Simulation summary

PET-OMAD-S (machine-learned potential) predicts that a neutral Al vacancy (site 1 of 5) in Ag3Al5 in P4mm (32-atom cell, Al-rich) has a ΔE<sub>f</sub> of 0.77 eV.
HISS gives the (110) surface of tetragonal GeP in I4mm (5.0 Å film) (remark: doubtful) an average DOS within approximately ±0.2 eV of the Fermi level of 0.331 states/eV per atom.